At the r2SCAN, calibrated level, Ru27La8CaSi17C (space group Amm2, #38) (element: Ru) shows an isomer shift of ⁹⁹Ru of -0.39 mm/s.